formula & space group & experiment & theory & total magnetic moment per atom [μ_B/atom] \\
\hline
AgSe2O5 & C2/c & - & r²SCAN+rVV10 & 0.00 \\
La2NiO4 & P42/ncm & - & r²SCAN+U & 0.00 \\
Co2CaP2 & I4/mmm & - & r2SCAN & 0.28 \\
VCuAgO4 & Pnma & - & r2SCAN & 0.00 \\
Cr2MgF12 & P-1 & - & r²SCAN+U+rVV10 & 0.13 \\
MoInF6 & R-3 & - & r²SCAN+U & 0.38 \\
Cu2Ba2P2Te2O13 & C2/c & - & r2SCAN & 0.00 \\
K2Mn3Cl8 & C2/m & - & r²SCAN+U+rVV10 & 0.00 \\
V5Ti3O16 & Cm & - & r²SCAN+U & 0.21 \\
coffinite (uranium orthosilicate) & - & - & r²SCAN+U & 0.00 \\
SrCo3(P2O7)2 & P21/c & - & r²SCAN+U & 0.00 \\
manganese(II) chromite (MnCr2O4) & Fd-3m & saturation moment per atom 0.171 μB (spinel, net moment below Curie temperature, conical spiral structure) & r²SCAN+U & 0.14 \\